DFT results

r2SCAN+rVV10 gives Nb3F7 [I4/mmm] a theoretical bandgap of 1.2 eV.
r2SCAN predicts that AlPd6Ta [P4/mmm] has a theoretical bandgap of 0.0 eV.